DFT results

Cu1 In2 S2 Se2 in C2, no. 5
functional: r2SCAN+rVV10
shear modulus μ: 10.4 GPa
E: 28.7 GPa
lateral contraction ratio ν: 0.38
density: 5.03 g/cc
bulk modulus under hydrostatic loading: 38.1 GPa
universal anisotropy index (5G_V/GR + KV/KR − 6): 4.6

Au3Ge2Sb2 in C2/m
functional: DFT-r2SCAN
remark: metallic, and in good metals electrons carry most of the heat
B/G: 4.55
longitudinal elastic wave velocity (vl): 3.04 km s⁻¹
transverse wave speed cT: 1.25 km s⁻¹
mean sound velocity vm: 1.42 km s⁻¹
Debye temperature: 149 K
minimum lattice thermal conductivity κ_min: 0.38 W/(m K)